We ran MS0 on a neutral La self-interstitial (Laᵢ) in trigonal LaAg₃Sb₂ (space group #164) (pure-element reservoirs, 36-atom supercell) (remark: doubtful: it includes the strain energy of another functional's geometry) and found that its defect formation energy is 2.47 eV.
We ran PBEsol on a neutral Si vacancy (4-fold site) in Ti2PtNiSi2 (space group R3m) (24-atom cell, from the pure elements) and found that its defect formation energy is 4.07 eV.